According to r2SCAN+D3(BJ), a neutral Ta vacancy in titanium hafnium tantalum selenide TiHfTaSe6 (space group P1) (36-atom simulation cell) has a mean outward NN displacement Δr around the defect of 0.030 Å and a displacement d_max of the most displaced host atom of 0.185 Å.

According to r²SCAN, a neutral Sn-on-In antisite defect in intermetallic Zr2InSn (space group P4/mmm) (32-atom simulation cell) has a mean outward NN displacement Δr around the defect of 0.007 Å and a displacement d_max of the most displaced host atom of 0.039 Å.